formula  symmetry  functional  calculated band gap [eV]
HSTa  P-3m1  HSE06  0.0
F2O2PTl  Cmcm  HSE06  5.3
MnNb2Ni9  P4/mmm  r2SCAN  0.0
BiScSe3  P21/m  HSE06  1.5